Computed values

formula; space group; case; functional; frequency below which phonons contribute 50% of κL in 100 nm grains [1/cm]; frequency below which phonons contribute 90% of κL in 100 nm grains [1/cm]
Rb3VO(CO3)(O2)2; Cm; at 300 K; DFT (r2SCAN); 35; 83